Simulation summary

1. beta-RbCO2, (010) slab, 11.3 Å thick film: TASK work function Φ 3.50 eV
2. SrLaSi3 in Cmcm, (001) slab, 14.1 Å thick film: optB88-vdW density of states within about 0.2 eV of the Fermi energy 0.549 states/eV per atom
3. MoAl4 in P1: hybrid DFT (HSE06) density of states within about 0.4 eV of the Fermi energy 0.254 states/eV per atom
4. USeO5 in P21/m, sheet, 2 layers: r2SCAN+D3(BJ) calculated lowest direct bandgap 2.460 eV
5. Y5RuAg4 in P4/mmm: MACE-MPA-0 (machine-learned potential) formation enthalpy -0.36 eV atom⁻¹
6. Sc4AsS3 in I4/mmm, (100) surface, 10.4 Å film: WC work function Φ 2.96 eV
7. Mg2Zn4SSe5 in P3m1, Al-on-Zn substitution (AlZn) (site 4 of 4), x_Al = 25%: r2SCAN+D3(BJ) (remark: doubtful) net spin magnetisation per cell 0.203 Bohr magnetons, highest spin magnetic moment among all atomic sites 0.058 Bohr magnetons
8. Sr2NbO4 in I4/mmm, neutral Nb vacancy defect (VNb), 35-atom host supercell, chemical potentials taken from the elemental phases: MACE-MPA-0 (machine-learned potential) ΔE_f 1.20 eV